Q: What does transition-state theory on optB88-vdW//r2SCAN+rVV10 give for the reaction O-H* + Hf(NMe2)4 → O-Hf(NMe2)3* + HNMe2 (Hf(NMe2)4 = tetrakis(dimethylamido)hafnium) at a full inhibitor layer of acetylacetone (enol) (bound by Hacac + OH* → C5H7O2* + H2O; 3.6 per nm²) on a-Al$_2$O$_3$ with an OH site density of 7.2 sites/nm² (1.11 nm² cell, gas at 10 Pa) (remark: not checked against measurements; from a constrained structure, not a true saddle; one patch of a glass that a learned potential made; the slab has a lower form; with estimated vibrations)?
A: The log10(net TOF / s⁻¹) at 150 °C, without competing reactions is -16.4, the log10(net TOF / s⁻¹) at 250 °C, without competing reactions is -14.3 and the log10(net TOF / s⁻¹) at 350 °C, without competing reactions is -12.8.

Task: estimate the transition-state theory on r2SCAN+rVV10 result for the reaction BuNH2 → C4H10N* + H* (by N-H scission, opening one of the surface's Si-O bonds; BuNH2 = butylamine) on a-SiO$_2$ with an OH site density of 4.1 sites/nm² (1.45 nm² cell, gas at 10 Pa) (remark: this method missed its lab check on sticking probabilities; one patch of a glass that a learned potential made; the product can fall back, so it assumes a further step that takes 1 s; the slab has a lower form; with estimated vibrations).
Answer: log10(net TOF / s⁻¹) at 150 °C, without competing reactions -8.7, log10(net TOF / s⁻¹) at 250 °C, without competing reactions -9.0, log10(net TOF / s⁻¹) at 350 °C, without competing reactions -9.9 and log10(net TOF / s⁻¹) at 450 °C, without competing reactions -10.6

Q: What does transition-state theory on r2SCAN+rVV10 give for the reaction O-H* + HfI4 → O-HfI3* + HI at a full inhibitor layer of ethanol (bound by EtOH + OH* → C2H5O* + H2O; 5.9 per nm²) on a-HfO$_2$ with an OH site density of 6.7 sites/nm² (1.19 nm² cell, gas at 10 Pa) (remark: not checked against measurements; a lower path may exist; an unconfirmed saddle; one patch of a glass that a learned potential made; the separated products may be too high; with estimated vibrations)?
A: The log10(net TOF / s⁻¹) at 150 °C, without competing reactions is -2.6, the log10(net TOF / s⁻¹) at 250 °C, without competing reactions is -2.5 and the log10(net TOF / s⁻¹) at 350 °C, without competing reactions is -2.4.

Q: What does transition-state theory on optB88-vdW//r2SCAN+rVV10 give for the reaction [C5H7O2]* + Mo(NtBu)2(NMe2)2 → NMe2* + [C5H7O2]Mo(NtBu)2(NMe2)* (Mo(NtBu)2(NMe2)2 = bis(tert-butylimido)bis(dimethylamido)molybdenum) at a full inhibitor layer of acetylacetone (enol) (bound by Hacac → C5H7O2* + ½ H2; 2.7 per nm²) on W(110) (clean surface) (1.48 nm² cell, gas at 10 Pa) (remark: not checked against measurements; a higher saddle may lie on the way; the product can fall back, so it assumes a further step that takes 1 s; with estimated vibrations)?
A: The log10(net TOF / s⁻¹) at 150 °C, without competing reactions is -39.9, the log10(net TOF / s⁻¹) at 250 °C, without competing reactions is -35.4 and the log10(net TOF / s⁻¹) at 350 °C, without competing reactions is -32.9.